Simulation summary

At the PBE0-D3(BJ)//ωB97X-D3(BJ) level, the gas-phase protolysis ScCl3 + (CH3)2NNH2 → Sc(CH3N(CH3)NH)Cl2 + HCl (remark: the same calculation in ωB97M-V missed its lab check on transition metals' reaction enthalpies) shows a reaction enthalpy at 298 K of 13.9 kJ/mol.
At the transition-state theory on r²SCAN+rVV10 level, the reaction O-H* + HfCp(OMe)3 → O-Hf(C5H5)(OMe)2* + MeOH (HfCp(OMe)3 = (cyclopentadienyl)trimethoxohafnium) at a full inhibitor layer of acetic acid (bound by AcOH + OH* → C2H3O2* + H2O; 3.4 per nm²) on amorphous SiO₂ film surface with an areal OH density of 4.1/nm² (1.45 nm² cell, gas at 10 Pa) (remark: not checked against measurements; one patch of a glass that a learned potential made; the slab has a lower form; with estimated vibrations) shows a log10 of the net rate per site in s⁻¹, ignoring competing reactions (150 °C) of -1.7, a log10 of the net rate per site in s⁻¹, ignoring competing reactions (250 °C) of -2.5 and a log10 of the net rate per site in s⁻¹, ignoring competing reactions (350 °C) of -3.1.
According to rev-vdW-DF2, CHC(C)O* + O* -> CC(C)O* + OH* on Ru (10-15) (remark: this method missed its lab check) has an activation barrier from the separately adsorbed reactants of 1.67 eV.
At the a collision-limit estimate on r²SCAN-D4//PBE0-D3(BJ) with Lindemann falloff level, the gas-phase reaction MoH2(EtCp)2 → Mo(EtCp)2 + H2 (remark: not checked against measurements; the products need a change of spin) shows a log10 of an upper bound on the rate constant in s⁻¹ (300 °C, in 100 Pa of N2) of 6.6.
According to PBEsol + Boltzmann transport with a constant mean free path, intermetallic CaAgBi in P6₃/mmc (r2SCAN structure) (remark: not checked against measurements; without dispersion, so weakly bound layers or chains may lie too far apart; its Fermi surface is small, so slight doping could change this greatly) has a transverse orbital magnetoresistance Δρ/ρ (averaged over three axes, with field times mean free path at 100 T nm) of 4.7 %, a transverse orbital magnetoresistance Δρ/ρ (averaged over three axes, with field times mean free path at 1000 T nm) of 160 %, a longitudinal orbital magnetoresistance Δρ/ρ (averaged over three axes, with field times mean free path at 100 T nm) of 0.97 % and a longitudinal orbital magnetoresistance Δρ/ρ (averaged over three axes, with field times mean free path at 1000 T nm) of 12 %.
At the ωB97M-V//ωB97X-D3(BJ) level, the gas-phase dissociative electron attachment e⁻ + MgCpBr → MgCp⁻ + Br (remark: not checked against measurements) shows a thermochemical threshold energy at 0 K of 3.26 eV.
According to RPBE//r²SCAN+rVV10, the reaction N(surface) + 3 HCl(g) → 3 Cl(surface) + NH3(g) on rearranged form of bare β-Si3N4(0001), after replacing 4.0 N per nm² by 3 Cl each (1.50 nm² cell) (remark: not checked against measurements; a rebuilt layer, which a real surface needn't reach; its edge-sharing tetrahedra may be unusually reactive) has a mean reaction energy (from zero up to this coverage) of -2.50 eV and a mean reaction energy (from 2.7 per nm² up to this coverage) of 0.64 eV.
At the optB88-vdW//rev-vdW-DF2 level, Ti(CH₃)Br₃* decomposition to TiBr₃* + CH₃* on an Al-terminated γ-TiAl(110) slab (remark: this method puts whole depositions too far uphill) shows a reaction energy (each species adsorbed separately) of 0.30 eV.
At the r²SCAN level, a Ga atom (bonded to 4 O; 3.53 Å from the defect) at an O vacancy holding one H (charge +1; as H on metal; the missing O was bonded to 2 In, 1 Ga and 1 Zn; nearest metals In at 2.1 Å, Zn at 2.2 Å, In at 2.2 Å, Ga at 2.4 Å and In at 3.6 Å) in a-In–Ga–Zn–O with cation ratio In:Ga:Zn = 10:1:1 (remark: such values missed their lab check; a learned potential made the glass) shows a quadrupole coupling C_Q of ⁷¹Ga of -15.7 MHz and a field-gradient asymmetry η of 0.82.
According to LAK on r²SCAN geometries, an O atom (bonded to 3 Ga; 2.84 Å from the defect) at an O vacancy holding one H (charge -1; as H on metal; the missing O was bonded to 2 Ga and 1 Zn; nearest metals Ga at 1.9 Å, Zn at 2.5 Å, Ga at 2.9 Å, Ga at 3.1 Å and In at 3.6 Å) in amorphous-phase InGaZnO₄ (remark: such values missed their lab check; a learned potential made the glass; metals trap two of the electrons, and in HSE06 such forms are almost never as stable as charge +1; includes a lasting rearrangement of the glass) has a quadrupole coupling C_Q of ¹⁷O of 4.40 MHz.
According to r²SCAN + one-dimensional multiphonon theory with HSE06 coupling, a Zn substitutional on Si (Zn(Si)) in disilicon dinitride oxide in Cmc2₁ (net spin 3 μB at charge +1 and 2 μB at charge 0, in a metastable form at charge 0) (remark: the spin is unsure; from an extrapolated curve; near or past the s-wave limit, so it only shows fast capture; such values missed their lab check badly, and real capture can be far faster) has a direct multiphonon capture cross-section at 300 K (hole capture at charge 0) of 5.8e-16 cm².
According to HSE06, interstitial H near the interface of Al2O3 on As-terminated In0.5Ga0.5As(001) (9.2 Å into the In0.5Ga0.5As from interface 1, the upper As-terminated (001) face of In0.5Ga0.5As against Al2O3, bonded to 1 As + 1 In at charge +1, bonded to 1 Ga at charge -1) (remark: one site in one model; one charge is only metastable; this method missed its lab check) has a transition level above valence band of In0.5Ga0.5As (+1/0) of 1.13 eV, a transition level below conduction band of In0.5Ga0.5As (+1/0) of -0.61 eV, a transition level above valence band of amorphous Al2O3 (+1/0) of 5.19 eV and a transition level below conduction band of amorphous Al2O3 (+1/0) of 0.25 eV.